DFT results

[PBE] inverse Heusler Mn2CoSi [F-43m, cubic], neutral vacant Mn site (Va_Mn) (next to 4 Mn and 4 Si), 32-atom supercell, referenced to the pure elements (remark: doubtful): defect formation energy = 0.5 eV
[PBE+D3(BJ)] trigonal Nb2W2SSe7 [P3m1, trigonal], neutral W-on-Nb antisite (W_Nb) (site 1 of 2), 48-atom supercell, referenced to the pure elements: defect formation energy = 0.8 eV
[r²SCAN+SOC] orthorhombic Pt3Ag [Cmmm, orthorhombic], neutral vacant Pt site (Va_Pt) (site 1 of 2), biaxially strained by +0.5% in the (110) plane, supercell of 32 atoms, platinum-rich (remark: doubtful: it includes the strain energy of another functional's geometry): defect formation energy = 0.8 eV
[PET-MAD-S 1.6 (machine-learned potential)] monoclinic SnGe3S2Se2 [Pm, monoclinic], neutral vacant Sn site (Va_Sn), 32-atom supercell, referenced to the pure elements (remark: doubtful: it includes the strain energy of another functional's geometry): defect formation energy = 1.8 eV
[PBE] rhombohedral In2GaAlO6 [R3, rhombohedral], neutral vacant Ga site (Va_Ga), 40-atom supercell, referenced to the pure elements: defect formation energy = 8.4 eV
[PBEsol] C15 CaAl2 [Fd-3m], neutral Al-on-Ca antisite, 24-atom cell, Al-rich: defect formation energy = 0.6 eV
[LDA] rhombohedral PbSnSSe [R3m, rhombohedral], neutral Sn-on-Se antisite (Sn_Se), 28-atom supercell, referenced to the pure elements (remark: doubtful: it includes the strain energy of another functional's geometry): defect formation energy = 1.9 eV
[SevenNet-l3i5 (machine-learned potential)] tetragonal CeNi2GaAs [I4mm, tetragonal], neutral vacant Ce site (Va_Ce), 25-atom supercell, referenced to the pure elements: defect formation energy = 3.2 eV
[LDA] monoclinic HfSnS2Se2 [P2/m, monoclinic], neutral vacant Se site (Va_Se), in-plane strain: +0.5% biaxial, plane: (100), cell size: 24 atoms, μi = μi(pure element) (remark: doubtful: it includes the strain energy of another functional's geometry): defect formation energy = 1.0 eV
[vdW-DF] KLaTi2O6 [P4/mmm], neutral Ti vacancy, 40-atom cell, from the pure elements (remark: doubtful: it includes the strain energy of another functional's geometry): defect formation energy = 14.7 eV
[rSCAN] orthorhombic SbSI [Pnma, orthorhombic], neutral Li interstitial (Li_i), 24-atom supercell, referenced to the pure elements (remark: doubtful: it includes the strain energy of another functional's geometry): defect formation energy = -0.5 eV
[vdW-DF-C09] trigonal InAlNSb [P3m1, trigonal], neutral In-on-Sb antisite (In_Sb), 36-atom supercell, referenced to the pure elements (remark: doubtful: it includes the strain energy of another functional's geometry): defect formation energy = 0.6 eV
[PBEsol] MoTe4Br, neutral vacant Te site (Va_Te) (site 1 of 4) in a sheet, 36-atom supercell, referenced to the pure elements: defect formation energy = 1.9 eV
[SevenNet-l3i5 (machine-learned potential)] cubic PbZr3O4F6 [Fm-3m, cubic], neutral vacant F site (Va_F), 28-atom supercell, referenced to the pure elements: defect formation energy = 4.6 eV
[PBE] tetragonal La2RuFeSi2 [P-4m2, tetragonal], neutral Fe-on-La antisite (Fe_La), 24-atom supercell, referenced to the pure elements: defect formation energy = 2.5 eV
[PBE] TaTi3N4 [P-3m1], neutral Ta vacancy, 32-atom cell, from the pure elements: defect formation energy = 2.2 eV
[WC] tetragonal Ge2Si [I-4m2, tetragonal], neutral Cu interstitial (Cu_i), Si-rich environment, 30 atoms per supercell (remark: doubtful: it includes the strain energy of another functional's geometry): defect formation energy = 1.6 eV
[PBEsol] hexagonal TaW2N3 [P-6m2, hexagonal], neutral native N interstitial (N_i), 24-atom supercell, referenced to the pure elements (remark: doubtful: it includes the strain energy of another functional's geometry): defect formation energy = 2.8 eV
[optB88-vdW] Sr2ZrSnO6 [I4/m], neutral Sr vacancy, 30-atom cell, from the pure elements (remark: doubtful: it includes the strain energy of another functional's geometry): defect formation energy = 9.5 eV
[PBEsol] L12 LaPd3, neutral vacant La site (Va_La), Pd-rich environment, 32 atoms per supercell (remark: doubtful): defect formation energy = 2.5 eV
[optB88-vdW] InGa5Te6 [Cm], neutral In-on-Ga antisite (site 2 of 5), 36-atom cell, from the pure elements (remark: doubtful: it includes the strain energy of another functional's geometry): defect formation energy = 0.3 eV
[PET-MAD-S 1.6 (machine-learned potential)] tetragonal Ti8N5 [P-4m2, tetragonal], neutral vacant Ti site (Va_Ti) (site 3 of 4), Ti-rich environment, 26 atoms per supercell: defect formation energy = 4.3 eV
[r2SCAN] orthorhombic CoNi3Si8 [Cmmm, orthorhombic], neutral vacant Si site (Va_Si) (next to 4 Ni), 24-atom supercell, referenced to the pure elements (remark: doubtful: it includes the strain energy of another functional's geometry): defect formation energy = 1.4 eV
[SevenNet-l3i5 (machine-learned potential)] Sb2SeTe2, neutral vacant Sb site (Va_Sb) (next to 3 Se and 3 Te) in a sheet, 35-atom supercell, referenced to the pure elements: defect formation energy = 0.9 eV